Mg-substituted rocksalt CaO (1 Mg_Ca per 16-f.u. cell), pseudocubic axes with a ≤ b ≤ c, stress-free Im-3m structure | PBEsol on r²SCAN+rVV10 geometries (remark: not checked against measurements) | average BEC of Ca along a 2.36 e | ⟨Z*bb⟩ of Ca 2.36 e | average Born effective charge of Ca along the c axis 2.36 e | average BEC of Mg along a 2.13 e | ⟨Z*bb⟩ of Mg 2.13 e | average Born effective charge of Mg along the c axis 2.13 e